Calculated properties

The (10-14) surface of CrF3 (R-3c) (ending in half a plane of CrF over F, from the bulk band edges) was studied in HSE06, where its VBM depth below vacuum equals 11.51 eV.

InBiS (40-1) (C2/m) (terminated by Bi over InS, from the bulk band edges) was studied in HSE06, where its electron affinity (EA) equals 4.17 eV.

A C dopant on a Bi site in Bi<sub>2</sub>PdRuHf<sub>2</sub> (I-42d) was studied in r2SCAN with HSE06 band edges (remark: further charges may be stable), where its no. of unpaired electrons for defect charge +2 equals 1 and its no. of unpaired electrons for defect charge 0 equals 1.

A vacancy on the Sr sublattice in SrBaO<sub>2</sub> (R-3m) (at the defect's most favorable μ limit) was studied in r2SCAN with HSE06 band edges (remark: further charges may be stable), where its defect formation energy of the 0 charge state for E<sub>F</sub> at the valence band edge equals 3.62 eV, its defect formation energy of the -1 charge state for E<sub>F</sub> at the valence band edge equals 3.86 eV and its defect formation energy of the -2 charge state for E<sub>F</sub> at the valence band edge equals 4.89 eV.